[PET-OMAD-S (machine-learned potential)] Nb10PdPt (No. 12): E_form = -0.17 eV per atom
[rVV10] C26H26Br2N2Te3 (P-1): E_form = -0.02 eV per atom